Simulation summary

## hydroxylated anatase TiO₂(001) slab with 4.7 terminally bound OH per nm² of surface, surface Ti atom (bonded to 6 O; 1.5 Å below the adsorbate-free surface's top heavy atom) beside the adsorbed product of the step O-Ti(OMe)3* + H2O → O-Ti(OH)(OMe)2* + MeOH (earlier: Ti(OMe)4 monomer binds at O-H and loses OMe as MeOH), coverage 0.78 per nm²
PBEsol ΔSCF on r2SCAN+rVV10 geometries results
remark: its lab check passed, but had no case like this; the real surface's full reconstruction is left out; the product may have lower forms; less sure for a transition metal in a compound
core-level Ti 2p3/2 binding-energy shift (relative to the substrate's own line): 0.02 eV